DFT results

- Sc4InSnC2 (P-6m2), fixed Ti4InSnC2 cell: r²SCAN bulk modulus K 209 GPa
- La2S2HF (P-6m2): HSE06 bulk modulus K 88 GPa
- scheelite-type BaWO4 (I4_1/a), initially C2/c: PET-OMAD-S (machine-learned potential) (remark: doubtful: a label or description may not fit the structure that was computed) bulk modulus K 61 GPa [observed: bulk modulus 57 GPa]
- Co2MgSi (Fm-3m): LDA bulk modulus K 198 GPa